Calculated properties

With transition-state theory on rev-vdW-DF2//r2SCAN+rVV10 (no better than guessing on published processes), we obtain for the initial uptake of bis(ethylcyclopentadienyl)ruthenium with no inhibitor on pristine Cu(110) against a methylated amorphous SiO2 model of SiOCH bearing 2.8 Si-CH3 and 1.4 OH groups per nm² (precursor at 10 Pa) (remark: this method missed its lab check on sticking probabilities; first steps on ideal surfaces, not a film's selectivity; one patch of a glass that a learned potential made; the limits are for a further step that takes 1 s or no time; the slab may have a lower form; this approach missed its lab check on selectivity; uptake on Cu(110) may be too high; uptake on SiOCH may be too high) a lower bound on the uptake rate on Cu(110) relative to that on SiOCH at 150 °C, as log10 of 15.0 and an upper limit of log10(R_Cu(110)/R_SiOCH) for uptake at 150 °C of 17.9.